Computed values

## W2RuIrO8 (Cmm2, orthorhombic), neutral Ru antisite on the W site (RuW) (site 2 of 2), 24-atom simulation cell
PBEsol results
remark: doubtful: the average over energy may be far from the value at the Fermi level itself, and can even change the other way
density of states within about 0.4 eV of the Fermi energy: 0.351 states/eV per atom

## TiCoGe (P31m, trigonal)
PBE results
formation energy: -0.59 eV/atom